Crystal & Symmetry & Theory & Result & observed \\
\hline
Cu$_{3}$Te$_{2}$ & P2$_{1}$/m & r2SCAN & unscreened Drude plasma frequency ħω_p 3.45 eV; minimum unscreened plasma energy over polarizations 2.20 eV; ħω of the lowest plasmon 15.60 eV; solar absorptance α$_{s}$ (opaque) 56 %; VLT (10 nm film) 46 %; hyperbolic window width 0.04 eV & - \\
AgZnIn3 & P21/m & r2SCAN & per-atom electron population of the occupied In(5p) states 2.1; occupied In 5p band center relative to the Fermi level -3.36 eV & - \\
GdTa3O9 & Pnma & r2SCAN & bulk elastic modulus 185 GPa & - \\
Sc4Rh3Ir & I4/mmm & r2SCAN & reflectance dip wavelength 430 nm; minimum reflectance of the dip 28 % & - \\
C$_{13}$H$_{15}$N$_{3}$O$_{2}$ & P2$_{1}$/m & HSE06 & calculated E$_{g}$^dir 2.71 eV; calculated band gap in the presence of spin-orbit coupling 2.71 eV & - \\
Y2RuAg2 & I4/mmm & r2SCAN & density of states at the Fermi level 0.40 per eV per atom & - \\
Cs$_{3}$Ca$_{4}$F$_{12}$ & Im$\bar{3}$m & r2SCAN & total magnetic moment per atom 0.05 μB per atom & - \\
Sr$_{6}$PdAu$_{2}$ & Pnnm & r2SCAN & product of resistivity and electron mean free path along the least favourable axis 112 ×10⁻¹⁶ Ω m² & - \\
Na$_{4}$LiVCl$_{8}$ & Cmmm & HSE06 & calculated E$_{g}$^dir 3.06 eV & - \\
Ba$_{3}$Cu$_{2}$Si$_{4}$ & C2/m & r2SCAN & ω$_{p}$ 2.76 eV; square root of the mean-square Fermi velocity 3.31 ×10⁵ m/s; electrical resistivity times electron MFP 25.7 ×10⁻¹⁶ Ω m²; ω$_{p}$,min 1.66 eV; maximum plasma energy ħω_p 3.54 eV; resistivity–mean free path product along the best axis 19.2 ×10⁻¹⁶ Ω m² & - \\
thulium nickelate perovskite & P2$_{1}$/c & r2SCAN+U & absolute difference between majority- and minority-spin VBM energies 0.76 eV; energy separation between the spin-up and spin-down conduction band minima 1.28 eV & - \\
AlVO$_{4}$ (aluminum vanadate) & Pnc2 & HSE06 & calculated E$_{gap}$ 3.26 eV & - \\
Sc$_{2}$Ag$_{4}$In$_{3}$ & P$\bar{3}$m1 & r2SCAN & unscreened Drude plasma frequency ħω_p 3.76 eV; minimum unscreened plasma energy over polarizations 3.62 eV; ħω of the lowest plasmon 11.22 eV; localised surface plasmon Q factor (−ε$_{1}$/ε$_{2}$) for 633 nm light 0.11; solar absorptance α$_{s}$ (opaque) 39 %; VLT (10 nm film) 23 % & - \\
LiPt$_{2}$Al & I4/mmm & r2SCAN & mean atomic volume 13.3 A^3/atom & - \\
alpha-silver(II) fluoride & - & r2SCAN & total magnetic moment per atom 0.00 μB per atom & - \\
cubic perovskite strontium hafnate & - & r2SCAN shifted to the HSE06 gap & refractive index in the long-wavelength limit 1.95; high-frequency dielectric constant 3.79; index of refraction at 589 nm 1.98; V$_{d}$ 43; threshold energy for direct absorption of 1 per micrometer 5.68 eV; calculated offset of the absorption onset above the band gap 0.32 eV & - \\
MgRhGa & P$\bar{6}$2m & r2SCAN & per-atom electron population of the occupied Rh(4d) states 8.7; occupied Rh 4d band center relative to the Fermi level -2.44 eV; per-atom electron population of the occupied Ga(4s) states 1.2; occupied Ga 4s band center relative to the Fermi level -6.99 eV; per-atom electron population of the occupied Ga(4p) states 2.4; occupied Ga 4p band center relative to the Fermi level -3.62 eV & - \\
Zr$_{5}$Mn$_{4}$Ni & P4/mmm & r2SCAN & per-atom electron population of the occupied Zr(4d) states 3.3; occupied Zr 4d band center relative to the Fermi level -1.79 eV; per-atom electron population of the occupied Mn(3d) states 5.6; occupied Mn 3d band center relative to the Fermi level -2.60 eV; per-atom electron population of the occupied Ni(3d) states 8.8; occupied Ni 3d band center relative to the Fermi level -2.23 eV & - \\
Au$_{4}$GaSn$_{2}$Sb & P2/m & r2SCAN & interband contribution to ε$_{2}$ at 3 eV 7.0; interband contribution to ε$_{2}$ at 5 eV 3.3 & - \\
VCrCo$_{6}$ & P$\bar{6}$m2 & r2SCAN & relative change in magnetic moment per unit volumetric strain, (dM/M)/(dV/V) 2.16; inverse volume compressibility 179 GPa & - \\
RbNaPu$_{2}$I$_{8}$ & P2/m & r2SCAN+U & formation energy -1.49 eV per atom & - \\
RbFe(SeO$_{4}$)$_{2}$ & P321 & r2SCAN+U & CBM effective mass 40.00 m₀ & - \\
PbS (lead sulfide) & P6$_{3}$mc & r2SCAN+rVV10 & calculated direct band gap with SOC 0.48 eV & PbS (rocksalt, Fm-3m): smallest direct gap = 0.41 eV (300 K, direct) \\
Y5IrAu4 & P4/mmm & r2SCAN & formation energy -0.90 eV per atom & - \\